First-principles data

RbLi₂BiCl₆ in R3̄ | HSE06 hybrid DFT (remark: doubtful: it includes the strain energy of another functional's geometry) | formation energy: -1.63 eV/atom
Hf₂Ru₆C in Fm3̄m | r2SCAN meta-GGA | lattice constant a: 7.965 Å | density: 12.82 g/cm³ | mean distance to the nearest neighbour: 2.218 Å | shortest distance between two atoms: 2.047 Å